Computed values

We ran GGA-PBEsol on FeNi9Zn2 intermetallic [P4/mmm, #123] and found that its density of states within about 0.4 eV of the Fermi level is 1.046 states/eV per atom, its spin polarisation near the Fermi level is -34.45 % and its largest spin moment on one atom is 2.681 μB.
We ran r²SCAN on the point defect v_{Au}^0 in HfAuAg intermetallic [I4mm, #107] (27-atom host supercell) and found that its density of states within about 0.4 eV of the Fermi level is 0.468 states/eV per atom.